Crystal  Symmetry  System  Method  Remark  Result
layered hexagonal polymorph of GaN (kept unbuckled) with calcium on 18.8% of the metal sites and 6.25% of the nitrogen sites vacant for charge balance  -  stress-free, one quasi-random Ga39Ca9N45 cell  DFT (r2SCAN)  not checked against measurements  relative energy (wurtzite phase = 0) 301.5 meV per formula unit
cubic boron nitride  F-43m, cubic  $\mathrm{O_{N}}$-$\mathrm{V_{B}}$ associate, charge 0, spin 1, about C3v symmetry, nucleus: N with 4 B at 1.56 to 1.58 Å, 2.46 Å from the atom with the most spin, mean of 3 alike  PBEsol on HSE06 geometries  -  isotropic ¹⁴N hfcc 2.57 MHz; nitrogen-14 anisotropic hyperfine parameter (A∥ − a)/2 1.14 MHz; ¹⁴N NQCC 0.14 MHz; N↑ − N↓ in the atom's Voronoi cell 0.036 electrons
SiH2Cl adsorbed on Ni-terminated δ-Ni2Si(100) (axes b < a < c) precovered with 22.9 Ni per nm²  -  1.05 nm² cell  rev-vdW-DF2  -  q$_{ads}$ (Bader) -0.03 e; adsorption-induced work function change 0.10 eV; highest harmonic wavenumber of the adsorbate 1504 1/cm
amorphous In-Ga-Zn-O (In:Ga:Zn = 5:1:3)  -  O atom (bonded to 1 In and 2 Ga; 3.13 Å from the defect) at interstitial H (charge +1; as a hydroxyl; nearest metals In at 2.5 Å, Ga at 2.5 Å, Zn at 2.9 Å, In at 2.9 Å and In at 3.1 Å)  HSE06 on r²SCAN geometries  such values missed their lab check; a learned potential made the glass; includes a lasting rearrangement of the glass  ¹⁷O quadrupolar coupling constant C_Q 5.43 MHz
amorphous gallium-zinc oxide (1:1 Ga:Zn)  -  O atom (bonded to 1 Ga and 2 Zn; 3.21 Å from the defect) at interstitial H (charge -1; as a hydroxyl; nearest metals Zn at 2.6 Å, Ga at 2.6 Å, Zn at 2.7 Å, Zn at 2.8 Å and Ga at 2.9 Å)  HSE06 on r²SCAN geometries  such values missed their lab check; a learned potential made the glass; metals trap two of the electrons; the sign means little, as η is near 1  ¹⁷O quadrupolar coupling constant C_Q -3.93 MHz
amorphous SiBCN containing 8 atomic percent hydrogen (modeled as Si$_{28}$B$_{24}$N$_{54}$C$_{8}$H$_{10}$)  -  reaction Si-C + CH3OH → Si-OCH3 + H-C of one molecule with one Si-C bond, at one 1.9 Å bond picked as typical, with the attacked Si bonded to 3 N and 1 C, and the leaving C to 2 B and 2 Si at angles of 99°, 107° and 119° to the bond  PBE0-D3(BJ) on r²SCAN+rVV10 geometries  the glass is a bond-switching model; this glass's gap and easiest reactions may be those of defects  theoretical supercell bandgap at the Γ point prior to insertion of the molecule 4.09 eV; theoretical zone-center band gap of the supercell with the intact molecule next to the reaction site 4.04 eV; theoretical Γ-point band gap of the product supercell 4.01 eV
interstitial O near the interface of SiO2 on Si3N4  -  3.0 Å into the amorphous SiO2 from interface 1, bonded to 2 Si at charge 0, bonded to 2 Si at charge -2  HISS  one site in one model; a metastable level in HSE06; not converged with the cell's size; its depth differs with its charge; the same calculation in HSE06 missed its lab check  trap energy E$_{T}$ − E$_{V}$ for the -1/-2 transition, with respect to the a-Si$_{3}$N$_{4}$ valence band 2.30 eV
amorphous Hf$_{0.5}$Zr$_{0.5}$O$_{2}$/amorphous SiO$_{2}$ heterostructure  -  O atom (bonded to 1 H at 0.97 Å, 1 Si at 1.70 Å and 1 Hf at 2.21 Å; bonded to the added H; 0.9 Å into the amorphous SiO2 from the interface) at interstitial H (charge +1; 1.7 Å into the amorphous SiO2 from the interface) in a stack  r²SCAN ΔSCF on HSE06 geometries  atoms' shifts narrowly missed their lab check; one small model of the interface  change in the same atom's O 1s binding energy on introducing the defect 3.34 eV